{"formula": "Ti4Pt2C3", "sg": "P-3m1", "case": "(0001) surface, slab: large", "xc": "the study of adsorption in BEEF-vdW (on RPBE's structures)", "BEEF-vdW error estimate for E_ads(F) [eV]": 0.18}